Calculated properties

formula & space group & system & theory & remark & result \\
\hline
InGaZnO4 in a low-density amorphous state at 5.53 g/cm³ & - & O atom (bonded to 1 In, 1 Ga and 1 Zn at 1.82 to 2.09 Å), defect-free quenched configuration #3 & r2SCAN with semicore states & such values missed their lab check; a learned potential made the glass & NQCC C_Q for ¹⁷O 4.77 MHz \\
AlCpCl adsorbed on Al-terminated γ-TiAl(110) & - & - & optB88-vdW//rev-vdW-DF2 & the same calculation in rev-vdW-DF2 missed its lab check; some starts fell apart, so it may be short-lived & formation energy referenced to solid Al and gas-phase CH4, HCl and H2 2.95 eV \\
transition state of the gas-phase abstraction Ru(EtCp)(dmpd) + OH → Ru(CH3C(CH2)CHC(CH2)CH2)(EtCp) + H2O & - & doublet path; dmpd: 2,4-dimethylpentadienyl & ωB97X-D3(BJ) & - & length of the C-H bond being cleaved 1.38 Å; Mayer bond order for the C-H bond being cleaved 0.52; length of the developing oxygen–hydrogen bond 1.24 Å; MBO(O···H) for the bond being formed 0.42 \\
reaction H2* + Br* → HBr* + H* on Al/Sc-terminated Al3Sc(111) & - & - & harmonic transition-state theory on r2SCAN+rVV10//rev-vdW-DF2 & the same calculation in rev-vdW-DF2 missed its lab check on barriers & log10 of the forward rate constant in s⁻¹ at 200 °C, per site at unit coverages -1.1; log10 of the forward rate constant in s⁻¹ at 300 °C, per site at unit coverages 1.3; log10 of the forward rate constant in s⁻¹ at 400 °C, per site at unit coverages 3.1; log10(k_rev/s⁻¹) at 300 °C, per site at unit coverages 12.4 \\
single N-for-O substitution in an amorphous oxide with cation composition In:Ga:Zn = 2:3:1 & - & O site, originally CN = 4 with r(O–Ga) = 1.87, 2.04 Å and r(O–In) = 2.26, 2.41 Å, EC − EF = 0, w.r.t. ½N2 and ½O2 & HSE06 (relaxed in HSE06) & a learned potential made the glass; not checked against measurements, and a related check on crystals missed; one site in one model; may include the glass's own relaxation & E_form, charge state +1 6.04 eV; E_form, charge state 0 4.76 eV; E_form, charge state -1 3.49 eV \\
gaseous GeF4(NHMe2) & - & name: (dimethylamine)tetrafluorogermanium & ωB97M-V without VV10//ωB97X-D3(BJ) & not checked against measurements & isotropic static electronic polarizability 9.36 Å^3 \\
anatase-based superlattice with TiO2 and GeO2 layers parallel to the (001) plane & - & P-4m2 phase, stress-free 3/1 cation-layer sequence, a ≤ b along the ideal anatase cell axes & DFT (LDA) & not checked against measurements & length of lattice vector a 3.700 Å; unit cell parameter b 3.700 Å; c 9.582 Å; V/f.u. 32.79 Å^3 \\
m-HfO2 & - & Ti at an interstitial site (Ti_i), total magnetic moment 1 μB for q = +3 and 0 μB for q = +2 & HISS & the spin is unsure; a lower electronic state was found; the host also self-traps holes; such barriers missed their lab check, and real ones can be far lower & classical hole trapping barrier from configuration-coordinate potential energy curves, defect charge +2 before capture 2.44 eV; Marcus barrier for hole capture in charge state +2 1.75 eV \\
isolated neutral O–Ta atom pair & - & most stable electronic state found, plus sign indicates excess positive charge on the Ta side & scalar-relativistic r2SCAN & - & dipole moment with the atoms 0.2 Å apart -1.09 D; dipole moment with the atoms 0.25 Å apart -1.59 D; dipole moment with the atoms 0.3 Å apart -2.27 D; dipole moment with the atoms 0.35 Å apart -1.82 D; dipole moment with the atoms 0.4 Å apart -0.70 D; dipole moment with the atoms 0.45 Å apart -0.39 D \\
hexagonal NbSi2 & No. 180 & Cl substituting for Nb in an off-center position & DFT-r2SCAN & not checked against measurements & E_f − E_f,min for Cl sites, Nb-rich limit bounded by zero native defect formation energy 5.56 eV; E_f − E_f,min for Cl sites, Si-rich limit bounded by zero native defect formation energy 0.00 eV; formation energy relative to the most stable Cl site, at the midpoint of the chemical potential range 2.16 eV \\
isolated neutral Ne–La atom pair & - & lowest-energy state found, with respect to the isolated atoms & scalar-relativistic Hartree-Fock & not checked against measurements & pair interaction energy at an interatomic distance of 1.8 Å 5.189 eV; pair interaction energy at an interatomic distance of 2 Å 2.613 eV; pair interaction energy at an interatomic distance of 2.2 Å 1.340 eV; pair interaction energy at an interatomic distance of 2.4 Å 0.709 eV; pair interaction energy at an interatomic distance of 2.6 Å 0.412 eV; pair interaction energy at an interatomic distance of 2.8 Å 0.263 eV \\
a-Ga2O3 & - & O atom (bonded to 3 Ga; 2.20 Å from the defect) at interstitial H (charge +1; as a hydroxyl; nearest metals Ga at 2.5 Å, Ga at 2.6 Å, Ga at 2.6 Å, Ga at 3.2 Å and Ga at 3.3 Å) & DFT-r2SCAN & such values missed their lab check; a learned potential made the glass & NQCC C_Q for ¹⁷O 4.71 MHz; electric field gradient asymmetry parameter 0.65 \\